{"compound": "Hf_Si near the o-phase Hf0.5Zr0.5O2(100)/amorphous SiO2 heterointerface", "system": "z = 2.1 Å into a-SiO2 (z = 0 at interface 2), bonding neighbors: 4 O", "method": "hybrid DFT (HSE06)", "remark": "one site in one model; a metastable level; includes a wider rearrangement of the stack; not converged with the cell's size; this method missed its lab check; includes rebonding", "unrelaxed +1 → 0 transition level above the valence band of orthorhombic Hf0.5Zr0.5O2 [eV]": 3.47, "E_relax after vertical transition (+1 → 0) [eV]": 1.79, "unrelaxed 0 → +1 transition level above the valence band of orthorhombic Hf0.5Zr0.5O2 [eV]": 0.18, "E_relax after vertical transition (0 → +1) [eV]": 1.49, "offset ΔQ of the potential energy minima in the configuration coordinate diagram, +1/0 [amu^½ Å]": 4.5}